HSE06+D3(BJ) gives BaBiTe2F [C2/m] an electron effective mass m* of 0.61 m_0.
DFT (PBEsol) predicts that tetragonal SnCd₄O₅ [I4, No. 79] has an electron effective mass m* of 0.65 m_0.
vdW-DF3-opt2 predicts that trigonal CsGeO₆Cl [P312, No. 149] has an electron effective mass m* of 0.69 m_0.
DFT-LDA predicts that rhombohedral PbB₂HfO₆ [R3̄, No. 148] has an electron effective mass m* of 0.70 m_0.
r2SCAN meta-GGA gives Ba3In2O6 [I4/mmm] (-1.5% uniaxial strain along [100]) an electron effective mass m* of 0.36 m_0.
HSE06 hybrid DFT gives Cs2LiAlH6 [Fm-3m] (on the lattice of Rb2LiAlH6) an electron effective mass m* of 0.44 m_0.
HSE06 hybrid DFT gives double perovskite MoZnBa₂O₆ an electron effective mass m* of 1.36 m_0.
DFT (PBEsol) gives R-Nb₂O₅ (+1.5% isotropic strain within the (100) plane) an electron effective mass m* of 0.69 m_0. Experimentally, Nb2O5 (α) has an electron mass of 4 m_e (oxygen-deficient, n-type, Seebeck effect).
r2SCAN+D4 gives triclinic C₇H₇IO₄ [P1̄, No. 2] (remark: doubtful) an electron effective mass m* of 8.95 m_0.
HLE17 predicts that tetragonal IrCoV₂Si₂ [P4̄m2, No. 115] (remark: doubtful) has an electron effective mass m* of 0.32 m_0.
HSE06+D3 gives monoclinic C₁₀H₁₀O₂S₂ [C2/c, No. 15] (-0.75% isotropic strain within the (010) plane) an electron effective mass m* of 2.53 m_0.
r2SCAN+rVV10 predicts that Sr2Pb4O4BrCl3 [P1] (-3% biaxial strain in the (001) plane, other dimensions held) has an electron effective mass m* of 0.57 m_0.
PBEsol+D3(BJ) gives perovskite CaRbH₃ (+2.4% isotropic strain within the (001) plane) (remark: doubtful) an electron effective mass m* of 0.46 m_0.
PBEsol+D3(BJ) gives monoclinic Cd₃PCl₃ [Pm, No. 6] an electron effective mass m* of 0.22 m_0.
HSE06 hybrid DFT gives monoclinic Cd₂MgSSe₂ [Cm, No. 8] an electron effective mass m* of 0.17 m_0.
mBJ predicts that monoclinic AuSr₂AsO₆ [C2/m, No. 12] has an electron effective mass m* of 2.70 m_0.
r2SCAN meta-GGA predicts that GeF4 [C2/c] has an electron effective mass m* of 0.70 m_0.
r2SCAN meta-GGA predicts that rhombohedral K₃TeO₃F₃ [R3, No. 146] has an electron effective mass m* of 0.77 m_0.
MS-B86bl predicts that monoclinic C₆H₄Br₂O₂Se [Pc, No. 7] (external pressure of 1 GPa) has an electron effective mass m* of 1.14 m_0.
r2SCAN meta-GGA gives Ga2Al8P4Sb5As [C2] (-1% biaxial strain in the (001) plane) an electron effective mass m* of 0.26 m_0.
rVV10 predicts that monoclinic C₆H₂F₄O₂ [P2₁/c, No. 14] ((010) biaxial strain, ε∥ = +3%, ε⊥ = 0) has an electron effective mass m* of 0.62 m_0.
r2SCAN+D3(BJ) predicts that trigonal Sn₃TiS₈ [P3m1, No. 156] (remark: doubtful) has an electron effective mass m* of 1.13 m_0.
DFT-LDA gives orthorhombic HgLi₂GeS₂Se₂ [Fmm2, No. 42] an electron effective mass m* of 0.16 m_0.
GFN1-xTB (tight binding) gives B5AlN4P2 [R3] (+1% biaxial strain in the (0001) plane) an electron effective mass m* of 0.60 m_0.